Calculated properties

| formula | system | theory | remark | base-10 logarithm of the rate constant (s⁻¹) at 100 °C, with the adsorbed state as the initial state | base-10 logarithm of the rate constant (s⁻¹) at 200 °C, with the adsorbed state as the initial state | base-10 logarithm of the rate constant (s⁻¹) at 300 °C, with the adsorbed state as the initial state | base-10 logarithm of the rate constant (s⁻¹) at 400 °C, with the adsorbed state as the initial state |
|---|---|---|---|---|---|---|---|
| hydroxylated monoclinic-phase HfO2 (-111), OH site density 2.3 per nm² terminal plus 2.3 per nm² bridging | reaction O-HfI3* + H2O → O-HfI2(OH)* + HI (co-reactant's ligand exchange; following O-H* + HfI4 → O-HfI3* + HI; the grafted Hf is bonded to two O and one OH of the surface), 1.31 nm² cell | transition-state theory on HSE06-D3(BJ)//r²SCAN+rVV10 | r2SCAN+rVV10 missed its lab check on barriers; the barrier may be largely the molecule's release from another site; the products lie above the transition state | -4.0 | -0.3 | 2.1 | 3.9 |
| β-Si3N4(0001) with 6.0 NH2 and 6.0 NH per nm² | reaction N-H* + Si(nPr)(OMe)3 → N-Si(nPr)(OMe)2* + MeOH (first ligand exchange), 1.50 nm² cell | transition-state theory on ωB97M-V//r²SCAN+rVV10 | r2SCAN+rVV10 missed its lab check on barriers; a higher saddle may lie on the way | -3.1 | 0.0 | 2.1 | 3.5 |